Simulation summary

BaCaAg₂Te₂F₂ (No. 99) / mTASK / average electron effective mass 0.39 m_e
ZnCoAl₄O₈ (No. 216) / r²SCAN / average electron effective mass 3.00 m_e
CdZrO₃ (No. 148) / LDA+U / average electron effective mass 0.51 m_e
Cu₂NbVO₆ (No. 146), uniaxial [0001] strain of -4.5%, laterally clamped / mBJ / average electron effective mass 2.27 m_e
CO₂-I, P = 8 GPa / LDA / average electron effective mass 3.87 m_e
AuSb3O6 (P2/m), at 5 GPa / TASK (remark: doubtful) / average electron effective mass 1.18 m_e
CaMgTi4O10 (Amm2), +1% uniaxial strain along [001], other dimensions held / HSE06 (remark: doubtful) / average electron effective mass 1.28 m_e
Mg₂NCl (No. 166) / GLLB-SC / average electron effective mass 0.30 m_e
BaTlO₆I (No. 149) / r²SCAN-L / average electron effective mass 0.49 m_e
Sc4Se3Te3 (R-3m), +1.5% biaxial strain in the (0001) plane / r²SCAN+D3(BJ) / average electron effective mass 0.66 m_e
Sc₂BiSbTe₆ (No. 8) / LDA (remark: doubtful) / average electron effective mass 1.31 m_e
SrO (P63/mmc) / r²SCAN / average electron effective mass 0.72 m_e [observed: SrO (Fm-3m): electron mass = 0.77 m_e (polaron, Hall mobility)]
C4H8N10O8 (P-1), +1.5% biaxial strain in the (001) plane / r²SCAN+D3(BJ) (remark: doubtful) / average electron effective mass 5.19 m_e
Zn₃Hg₂S₄Se (No. 119) / r²SCAN / average electron effective mass 0.11 m_e
KMnSb (No. 129) / PBEsol (remark: doubtful) / average electron effective mass 1.75 m_e
NaAgTlPO4 (I-4), on the lattice of KNaTlPO4 / WC / average electron effective mass 0.64 m_e
C₅₁H₃₃Cl₃O₄S₄ (No. 1) / rVV10 / average electron effective mass 5.20 m_e
CH4N2O (P21212), at 2 GPa / HSE06+D3(BJ) / average electron effective mass 1.81 m_e
C₃H₁₂GaN (No. 160), P = 8 GPa / r²SCAN+D4 (remark: doubtful) / average electron effective mass 1.54 m_e
CsKH2I4 (I422) / SCAN / average electron effective mass 0.72 m_e
matlockite-type BiOBr, biaxial ε_∥ = -4.5%, (001) plane / PBEsol+D3(BJ) / average electron effective mass 0.34 m_e
K₄Pt₂Te₃Se (No. 8), biaxial ε_∥ = +1.6%, (100) plane / r²SCAN (remark: doubtful) / average electron effective mass 0.42 m_e
Ga₂Al₂NAs₃ (No. 115) / PBEsol / average electron effective mass 0.07 m_e
Cs₂NaNF₆ (No. 225), P = 9 GPa / r²SCAN / average electron effective mass 1.54 m_e